With r2SCAN, we obtain for monoclinic ordered Sc₀.₂₅In₀.₂₅Al₀.₅N (space group Cm) an a-axis lattice constant of 10.12 angstrom, a lattice parameter b of 3.065 angstrom, a cell parameter along the c axis of 5.377 angstrom, a density ρ of 5.455 g/cc, an average distance from each atom to its closest neighbor of 2.095 angstrom and a conventional unit-cell parameter β of 100.1 degrees.
With r2SCAN, we obtain for HfAl2Mn3 (space group P4/mmm) an a-axis lattice constant of 3.109 angstrom, a cell parameter along the c axis of 9.560 angstrom, a density ρ of 7.139 g/cc and an average distance from each atom to its closest neighbor of 2.675 angstrom.
Calculations on PbZrO3 (space group P21/m) (at 12 GPa) with r2SCAN yield an a-axis lattice constant of 5.459 angstrom, a lattice parameter b of 3.383 angstrom, a cell parameter along the c axis of 6.948 angstrom, a density ρ of 9.011 g/cc, an average distance from each atom to its closest neighbor of 2.116 angstrom and a shortest center-to-vertex distance in the Zr coordination polyhedron of 2.063 angstrom. As measured, PbZrO3 (Pbam) at ambient pressure has a density of 8.3 g/cm³.
With r2SCAN, we obtain for rhombohedral Ni₃C an a-axis lattice constant of 4.551 angstrom, a cell parameter along the c axis of 12.82 angstrom, a density ρ of 8.149 g/cc and an average distance from each atom to its closest neighbor of 1.867 angstrom. When Ni3C (R-3c) is measured, a = 4.553, c = 12.92 Å. When Ni3C (trigonal, R-3c) is measured, the density is 7.957 g/cm³.